First-principles data

Task: estimate the transition-state theory on RPBE//r2SCAN+rVV10 result for the reaction Be (adatom) + Al (top layer) → Be (top layer) + Al (adatom) (an adatom's exchange into the top layer) on clean AlN(10-10) (1.23 nm² cell) (remark: not checked against measurements).
Answer: log10 of the rate constant of crossing the barrier in s⁻¹ (1100 °C) 9.4, log10 of the rate constant of crossing the barrier in s⁻¹ (1350 °C) 10.0 and log10 of the rate constant of crossing the barrier in s⁻¹ (1600 °C) 10.4

Q: What does transition-state theory on HSE06-D3(BJ)//r2SCAN+rVV10 give for the reaction N2H4 → NHNH2* + H* (dissociative adsorption) on bare Si(100), with buckled dimers (p(2×2)) (1.18 nm² cell) (remark: r2SCAN+rVV10 missed its lab check on barriers)?
A: The log10 of the rate constant of crossing the barrier in s⁻¹ (from the adsorbed state, 100 °C) is 1.5, the log10 of the rate constant of crossing the barrier in s⁻¹ (from the adsorbed state, 200 °C) is 3.8, the log10 of the rate constant of crossing the barrier in s⁻¹ (from the adsorbed state, 300 °C) is 5.3 and the log10 of the rate constant of crossing the barrier in s⁻¹ (from the adsorbed state, 400 °C) is 6.4.

Q: What does transition-state theory on rev-vdW-DF2//r2SCAN+rVV10 give for the reaction SiHCl3(g) → SiHCl2* + Cl* (dissociative adsorption) at the two atoms of one dimer (bare Ge and bare Ge) on otherwise H-covered Si0.5Ge0.5(001)-2×1, strained to the lattice of Si (−2.0%) (2.36 nm² cell) (remark: r2SCAN+rVV10 missed its lab check on barriers; one random arrangement of the alloy)?
A: The log10 of the rate constant of crossing the barrier in s⁻¹ (from the adsorbed state, 800 °C) is 9.1 and the log10 of the rate constant of crossing the barrier in s⁻¹ (from the adsorbed state, 1000 °C) is 9.5.

Q: What does transition-state theory on r2SCAN+rVV10 give for the reaction H* + Cl* → HCl(g) (recombinative desorption) at the two atoms of one dimer (Ge-H and Sn-Cl) on otherwise unpassivated Ge(001)-(2×1) (2.56 nm² cell) (remark: this method missed its lab check on barriers; the products lie above the transition state; the reference surface relaxed to a lower form)?
A: The log10 of the rate constant of crossing the barrier in s⁻¹ (300 °C) is -0.5, the log10 of the rate constant of crossing the barrier in s⁻¹ (400 °C) is 1.5 and the log10 of the rate constant of crossing the barrier in s⁻¹ (500 °C) is 3.0.